Computed values

At the rev-vdW-DF2 level, an ordered monolayer of the carboxylic acid C13H10O2 (R-COOH → RCOO* + H*, R = biphenyl-4-yl, H* on a surface anion) on adsorbate-free rutile-type TiO2(110) (areal density 2.61 nm⁻², 1-molecule supercell) (remark: sensitive to the slab's thickness) shows an avg. no. of bonds to substrate of 2 per molecule and a mean d(O_mol–Ti_surf) of 2.08 Å.
At the rev-vdW-DF2 level, an ordered monolayer of the phosphonic acid C7H9O3P (R-PO(OH)2 → RPO3H* + ½ H2, R = benzyl) on clean Co(0001) (areal density 3.17 nm⁻², 1-molecule supercell) shows an avg. no. of bonds to substrate of 2 per molecule and a mean d(O_mol–Co_surf) of 2.04 Å.
At the rev-vdW-DF2 level, an ordered monolayer of the carboxylic acid C8H8O2 (R-COOH → RCOO* + ½ H2, R = benzyl) on clean Ta(110) (areal density 5.21 nm⁻², 2-molecule supercell) (remark: a carboxylate has bent over, and binds through its carbon too) shows an avg. no. of bonds to substrate of 8 per molecule, a mean d(O_mol–Ta_surf) of 2.25 Å and a mean d(C_mol–Ta_surf) of 2.54 Å.